First-principles data

Ba$_2$SbF (R-3m, no. 166) / r2SCAN+rVV10 / volume 32.0 Å³/atom